Task: estimate the PBEsol (partly with r²SCAN force constants) + T-matrix and Boltzmann transport result for a Si dopant on a N site (Si_N) in w-aluminium nitride (defects with charge +1 and 2 unpaired electrons, no phonon scattering by free carriers, mean over crystal directions) (remark: the same calculation in r2SCAN missed its lab check on dopants that give free carriers; the defect's scattering is probably a little low; leaves out scattering by the defect's spin or reorientation; from a small supercell, whose images affect the defect strongly; sensitive to a small gap between the defect's levels).
Answer: defect concentration nd that lowers κL by 10% at 300 K 1e+18 cm⁻³ and defect concentration nd that lowers κL by 50% at 300 K 1.8e+19 cm⁻³

Task: estimate the r²SCAN + T-matrix and Boltzmann transport result for a vanadium dopant on a Mg site in periclase (magnesium monoxide) (net charge: +1, unpaired electrons: 2, free-carrier scattering omitted) (remark: this method missed its lab check on dopants that give free carriers; the defect's scattering is probably a little low; leaves out scattering by the defect's spin or reorientation).
Answer: defect concentration nd that lowers κL by 10% at 300 K 9.3e+19 cm⁻³

Task: estimate the PBEsol (partly with r²SCAN force constants) + T-matrix and Boltzmann transport result for a P dopant on an O site (P_O) in cassiterite (tin(IV) oxide) (P relaxed into a vacancy–P_i-like complex with q = +3, phonon–electron scattering omitted, directional avg.) (remark: the same calculation in r2SCAN missed its lab check on dopants that give free carriers; the defect's scattering is probably a little low).
Answer: defect concentration nd that lowers κL by 10% at 300 K 5.5e+18 cm⁻³ and defect concentration nd that lowers κL by 50% at 300 K 7.3e+19 cm⁻³

Task: estimate the PBEsol (partly with r²SCAN force constants) + T-matrix and Boltzmann transport result for W on Ga's site in zinc-blende GaSb in F-43m (charge +1, 2 unpaired electrons, no free-carrier scattering) (remark: the same calculation in r2SCAN missed its lab check on dopants that give free carriers; the defect's scattering is probably a little low; leaves out scattering by the defect's spin or reorientation; the host's gap nearly or wholly closes in this functional).
Answer: defect concentration nd that lowers κL by 10% at 300 K 4.7e+18 cm⁻³ and defect concentration nd that lowers κL by 50% at 300 K 8.7e+19 cm⁻³

Task: estimate the PBEsol (partly with r²SCAN force constants) + T-matrix and Boltzmann transport result for a Zn dopant on an In site (Zn_In) in c-diindium trioxide (C2-symmetric In site, neutral, 1 unpaired electron) (remark: the same calculation in r2SCAN missed its lab check; leaves out scattering by the defect's spin or reorientation; the change in the bonds probably reaches beyond the atoms calculated; sensitive to a small gap between the defect's levels).
Answer: defect concentration nd that lowers κL by 10% at 300 K 1.4e+20 cm⁻³

Task: estimate the PBEsol (partly with r²SCAN force constants) + T-matrix and Boltzmann transport result for Ni on B's site in cubic BAs in F-43m (charge +1, no free-carrier scattering) (remark: the same calculation in r2SCAN missed its lab check on dopants that give free carriers; rough, as its electronic state depends on the k-points; the force constants are rough; sensitive to a small gap between the defect's levels).
Answer: defect concentration nd that lowers κL by 10% at 300 K 3.9e+17 cm⁻³ and defect concentration nd that lowers κL by 50% at 300 K 4.1e+18 cm⁻³

Task: estimate the HSE06 (partly with r²SCAN force constants) + T-matrix and Boltzmann transport result for Nb on Ga's site in wurtzite GaN in P63mc (charge +1, 1 unpaired electron, no free-carrier scattering, averaged over directions) (remark: the same calculation in r2SCAN missed its lab check on dopants that give free carriers; the defect's scattering is probably a little low; leaves out scattering by the defect's spin or reorientation; from a small supercell, whose images affect the defect strongly).
Answer: defect concentration nd that lowers κL by 10% at 300 K 3.9e+18 cm⁻³ and defect concentration nd that lowers κL by 50% at 300 K 7.3e+19 cm⁻³

Task: estimate the r²SCAN + T-matrix and Boltzmann transport result for a Si dopant on a Zn site (Si_Zn) in zincblende zinc telluride (charge-neutral defect, Si relaxed from the lattice site to an interstitial-like position next to a vacancy) (remark: this method missed its lab check).
Answer: defect concentration nd that lowers κL by 10% at 300 K 1e+19 cm⁻³ and defect concentration nd that lowers κL by 50% at 300 K 1.4e+20 cm⁻³